Cs₂MgBr₄ (I4/mmm), (100) surface, 8.0 Å film by r2SCAN → calculated VBM–CBM gap 3.95 eV
AcTlSe₂ (R3̄m), (112̄0) surface, 6.8 Å film by sX-LDA → calculated VBM–CBM gap 1.08 eV
BaTa₂Se₂S₄ (Cm) by PBEsol → calculated VBM–CBM gap 0.93 eV
CeHg3 (P63/mmc) by PBEsol+SOC → calculated VBM–CBM gap 0.00 eV